Computed values

Calculations on a C atom (bonded to 3 H and N; one of 6 alike) of intact adsorbed HfCp(NMe2)3 on clean Si0.5Ge0.5(100)-p(2×2) with buckled dimers (surface concentration Γ = 0.82 nm⁻²) with HSE06 ΔSCF on r2SCAN+rVV10 geometries (remark: not checked against measurements; one random arrangement of the alloy; partly dissociated, with a bond stretched by over 18%; at best metastable, as a reacted form is lower) yield a ΔBE(C 1s) vs. C bonded to 3 H and 1 N in HfCp(NMe2)3(g) of -0.71 eV. With HISS, we obtain for Cl on N's site in wurtzite AlN in P63mc (net spin 1 μB at charge +1 and 0 μB at charge 0, in a metastable form at charge 0) (remark: such values missed their lab check) a structural relaxation energy of the q = +1 state from the atomic positions of the q = 0 state of 1.29 eV, a HR factor, q = +1, starting at the q = 0 geometry of 19, an effective vibrational quantum ħΩ at charge +1 along the generalized coordinate Q between charge states +1 and 0 of 62 meV, a structural relaxation energy of the q = 0 state from the atomic positions of the q = +1 state of 1.08 eV, a HR factor, q = 0, starting at the q = +1 geometry of 15 and an effective vibrational quantum ħΩ at charge 0 along the generalized coordinate Q between charge states +1 and 0 of 65 meV. With HSE06 on r2SCAN geometries, we obtain for 4H-SiC (P63mc) with a substitutional S concentration of 3.0×10²¹/cm³ (6.25% of C lattice sites) (uncharged dopants in a regular array, each on a hexagonal site next to 4 silicon atoms, r2SCAN lattice as before doping, 3m symmetry at the dopant, SOC ignored) (remark: not checked against measurements; the structure may be peculiar to so small a cell; another form is close in energy, and other methods may prefer it) a calculated gap between occupied and unoccupied bands of the doped supercell at the sampled k-points of 0.897 eV. Calculations on one impact of a neutral 25 eV Ne atom on adsorbate-free monoclinic HfO2(-111) (normally incident, aimed 0.80 Å from O at depth 1.2 Å and 1.59 Å from Hf at depth 1.2 Å, substrate temperature 0 K, depths relative to the highest substrate atom, negative above it) with r2SCAN molecular dynamics (remark: one trajectory, not a mean) yield a change in potential energy ΔU at t = 27.1 fs of 10.09 eV, a change in potential energy ΔU at t = 35.6 fs of 10.91 eV, a change in potential energy ΔU at t = 68 fs of 14.16 eV, a change in potential energy ΔU at t = 100.6 fs of 14.35 eV, a change in potential energy ΔU at t = 127.2 fs of 15.56 eV and a change in potential energy ΔU at t = 211.2 fs of 12.63 eV. With LDA, we obtain for monoclinic Hf0.5Zr0.5O2 of space group P21/c doped with Gd (6.25% of cation sites) and Si (3.12% of cation sites), compensated by vacancies on 1.56% of O sites (relaxed lattice parameters and positions (zero stress), one Zr15Hf14Gd2SiO63 SQS, no configurational averaging) an average clamped static dielectric constant of 18.1, an ε_min^S (static, smallest principal value) of 15.2, an intermediate principal component of the static permittivity tensor (clamped) of 18.6 and a largest principal static dielectric constant at fixed strain of 20.4. With RPBE//rev-vdW-DF2, we obtain for the reaction of adsorbed NH with adsorbed O to give adsorbed OH and adsorbed N on the (110) surface of RuAl terminated by both Al and Ru an activation energy relative to the separately adsorbed reactants of 1.35 eV. With LAK on r2SCAN geometries, we obtain for InAlP2 in the P-4m2 structure with 6.25% substitution of Al by Ge (6.8×10²⁰ cm⁻³) (non-SOC calculation, ordered alloy host at its undoped r2SCAN lattice constants, periodic neutral impurity array) (remark: not checked against measurements) a ratio of doped to pristine conduction band velocity where E_F would lie with one electron per dopant, corrected for the array's zone folding of 1, an unfolded CB spectral weight at E_F assuming 1 e⁻ per dopant of 94 %, a fraction of conduction-band weight on germanium at the level one electron per dopant would fill to of 6.4 % and a site-projected conduction-band weight (replaced atom, before doping, at the level reached with one electron per dopant) of 1.3 %. With transition-state theory on r2SCAN+rVV10, we obtain for an isolated Pt adatom on the 4H SiC(0001) surface in which each top Si atom carries a single H (remark: this method missed its lab check on barriers; it has partly or wholly broken a bond of the surface) a k_hop per path along the easiest direction (T = 25 °C) of 6.5e+07 s⁻¹, a k_hop per path along the easiest direction (T = 100 °C) of 5.2e+08 s⁻¹, a k_hop per path along the easiest direction (T = 250 °C) of 5.6e+09 s⁻¹ and a k_hop per path along the easiest direction (T = 400 °C) of 2.1e+10 s⁻¹. Calculations on the wet-etch step in which HF in water breaks the Si-O bond of the SiO2 cluster model Si(OH)F2-OSiH3 (1 additional explicit water molecule(s), etchant 1 mol/L, associative pathway) with DLPNO-CCSD(T)/CBS//B3LYP-D4 plus ωB97M-V/SMD solvation (remark: this method missed its lab check) yield a Gibbs energy change ΔG for forming the prereaction complex from the separated reactants at 25 °C of 24.2 kJ/mol, a free energy of TS1 (Si–F formation with H transfer) relative to the isolated reactants at 25 °C of 51.5 kJ/mol, a relative Gibbs energy of intermediate 1 (adduct, 25 °C, separated reactants = 0) of 48.0 kJ/mol, a Gibbs energy ΔG of transition state 2 (transfer of hydrogen) relative to the infinitely separated reactants at 25 °C of 51.2 kJ/mol, a relative Gibbs energy of the adduct INT2 (25 °C, separated reactants as zero) of 15.8 kJ/mol and a Gibbs free energy of TS3 (2 H transfers) relative to the separated reactants at 25 °C of 58.9 kJ/mol. With DD-r2SCAN, we obtain for the Mg–As complex (MgGa–AsGa) in zinc blende gallium arsenide in F-43m, cubic (most stable geometry for each charge state) a lowest diagonal component of the elastic dipole tensor in its principal axes, for charge state +1 and a Fermi level at the valence band edge (positive if it swells the crystal) of 5.2 eV, a second-largest principal value of the elastic dipole tensor P_ij at q = +1 with the Fermi level at the valence band edge (positive sign for expansion) of 5.6 eV and a highest principal component of the elastic dipole tensor, P_max (charge state +1, Fermi level at the valence band maximum, positive for expansion of the host) of 5.6 eV. Calculations on gaseous PH2(vinyl) (name: vinylphosphine) with binary-encounter-Bethe (BEB) theory on G0W0 levels//ωB97X-D3(BJ) (remark: this method missed its lab check) yield a peak total electron-impact ionisation cross-section of 9.78 Å². With transition-state theory with Eckart tunneling on r2SCAN-D4//ωB97X-D3(BJ), we obtain for the gas-phase protolysis Sc(MeCp)3 + CH3OH → Sc(CH3O)(MeCp)2 + MeCpH (MeCpH: 1-methylcyclopentadiene) (remark: the same calculation in ωB97M-V missed its lab check on rates; overstated, as the saddle lies below the reactants) a log10 k_HPL at 100 °C (k in cm³/molecule/s) of -9.5, a log10 k_HPL at 200 °C (k in cm³/molecule/s) of -10.2, a log10 k_HPL at 300 °C (k in cm³/molecule/s) of -10.9 and a log10 k_HPL at 400 °C (k in cm³/molecule/s) of -11.4. Calculations on a regular Si-O bond near the interface of SiO2 on 4H-SiC(11-20) (0.2 Å into the 4H-SiC from interface 1, total charge 0, reaction: Si-O + H2O → Si-OH + H-O) with HSE06 + transition-state theory with a kT/h prefactor (remark: one path at one site in one model; may include a change elsewhere in the stack; the products have a lower arrangement; not checked against measurements) yield a log10 k_r (s⁻¹, ZPE-corrected, T = 125 °C) of -4.4 and a log10 k_r (s⁻¹, ZPE-corrected, T = 400 °C) of 2.9. Calculations on the reaction O2* → 2 O* on Ru(10-15) precovered with 2.2 tmm per nm² (1.35 nm² cell, tmm: trimethylenemethane) with harmonic transition-state theory on RPBE//rev-vdW-DF2 (remark: the layer rearranges into a lower form than its reference; an adsorbed state may be short-lived; it may split as it lands; counts from the reactant's rearranged layer; the search may have missed a lower arrangement of the layer; no saddle was found on the path) yield a log10(k_1/s⁻¹), forward step, T = 200 °C of 13.0, a log10(k_1/s⁻¹), forward step, T = 300 °C of 13.0 and a log10(k_1/s⁻¹), forward step, T = 400 °C of 13.1. Calculations on an O atom (bonded to 3 Ga at 1.88 to 1.93 Å) in amorphous In-Ga oxide (In:Ga = 1:1) (defect-free, quenched sample 7) with HSE06 on r2SCAN geometries (remark: such values missed their lab check; a learned potential made the glass) yield a ¹⁷O QCC (C_Q) of 5.28 MHz. With RPBE on rescaled r2SCAN geometries, we obtain for the V_Si–Ar complex in ruthenium monosilicide in Pm-3m, cubic (Ar surrounded by 8 Ru and 6 Si, including the cost of creating the vacancy, relative to gas-phase Ar and pure elemental Si) (remark: not checked against measurements) a heat of solution without zero-point correction of 7.57 eV and a zero-point-corrected dissolution energy (zero-point term from r²SCAN) of 7.62 eV. Calculations on Cl substituting for Cu at the coincidence interface of Al-terminated θ-CuAl2(001) with Ta-terminated WC-type TaN(0001) (A = 1.08 nm² per solute, coincidence lattice of 3:15 surface meshes, azimuthal rotation 15°, TaN strained by 0.1% and -3.7%) with r2SCAN (remark: not checked against measurements; an idealized interface, with no sites tried inside the TaN; the solute relaxes over 1 Å off that site) yield a segregation energy from its most stable form, off the lattice sites beside an empty Cu site, in bulk CuAl2 (negative if bound) (most stable site) of -1.67 eV. Calculations on the bimolecular oxidative-addition reaction between Pt(CH2CHCH2)2(g) and N2H4(g) producing Pt(CH2CHCH2)2(NH2)2(g) with ωB97X-D3(BJ) (remark: a species has a lower, rearranged form) yield a N–N distance of the broken bond in the product of 2.93 Å, a bond order (Mayer) of the cleaved nitrogen–nitrogen bond in the reaction product of 0.00, a length of the new platinum–nitrogen bond in the reaction product of 2.06 Å, a Mayer bond order (MBO) of the newly formed Pt–N bond in the product of 0.85 and a Pt Hirshfeld charge (product) of 0.57 e. With RPBE//rev-vdW-DF2, we obtain for SiHI2/RhSi(011) (MnP-type, b < a < c setting, Si-terminated) with 12.6 Si/nm² preadsorbed (lateral cell area: 1.58 nm²) (remark: the same calculation in rev-vdW-DF2 missed its lab check on clean surfaces; an adsorbed state may be short-lived; the search may have missed a lower arrangement of the layer) a change in E_ads with respect to the pristine surface (positive = less strongly bound) of 0.59 eV. With r2SCAN+rVV10//rev-vdW-DF2, we obtain for CH3C(O)2CHC(CH3)O* + O* → CH3C(O)2CHC(CH2)O* + OH* on Ir(100) (remark: not checked against measurements) a ΔE_r (each adsorbed species calculated separately) of -0.86 eV. Calculations on Si2H6(ads) on Mo3Si(110) (Si-term., 3.7 PF3/nm² preadsorbed) (lateral cell area: 1.35 nm²) with r2SCAN+rVV10//rev-vdW-DF2 (remark: the same calculation in rev-vdW-DF2 missed its lab check on clean surfaces; the layer rearranges into a higher form than its reference, and a lower one may exist; an adsorbate has partly split) yield a change in E_ads with respect to the pristine surface (positive = less strongly bound) of 0.82 eV. Calculations on a shorted capacitor of monoclinic (P21/c) ZrO2 (001) between Ni(001) electrodes (8 cation monolayers, lattice of the polar phase, twofold axis a pointing along the polar phase's long axis, fcc Ni pseudomorphically strained to the film, abrupt interfaces, one domain) with LDA on r2SCAN+rVV10 geometries (remark: not checked against measurements) yield a relative energy E_rel (reference: same electrode/film/electrode stack with a polar film) of -53 meV per formula unit and a ΔE_interfaces+field relative to the polar capacitor of -0.15 J m-2. With r2SCAN, we obtain for an In atom (bonded to 5 O and 1 H; to 5 O without the defect; 2.11 Å from the defect) at interstitial H (charge -1; as H on metal; nearest metals Zn at 1.9 Å, In at 1.9 Å, In at 2.1 Å, In at 3.1 Å and In at 3.2 Å) in a-InGaZnO (In:Ga:Zn = 3:1:1) (remark: not checked against measurements; a learned potential made the glass; usually not the lowest form at this charge; includes a lasting rearrangement of the glass; without the cell's charged background, about 0.2 eV higher per unit of positive charge; with the core hole its sign may differ) an initial-state In 1s core-level shift (CLS) from the mean In binding energy in the defect-free film of 0.08 eV and an initial-state contribution to the In 1s binding energy shift, referenced to the same atom with no defect present of 0.13 eV. Calculations on titanium disilicide in Fddd, orthorhombic (C54 phase (b < a < c setting), uniaxial compressive stress along [100], all other stress components relaxed) with r2SCAN (remark: past the first instability in r2SCAN) yield an ε_trans (⊥ load, ⊥ [010]) at ε_axial = −12% of 1.3 %, an ε_trans (⊥ load, ⊥ [010]) at ε_axial = −14% of 1.9 %, an ε_trans (⊥ load, ⊥ [010]) at ε_axial = −14.8% of 2.6 % and an ε_trans (⊥ load, ⊥ [010]) at ε_axial = −15% of 3.0 %.